First-principles data

| formula | symmetry | functional | mean plasma energy ħω_p [eV] |
|---|---|---|---|
| HfNi4Cu | P63mc | r²SCAN, from the Fermi surface | 2.37 |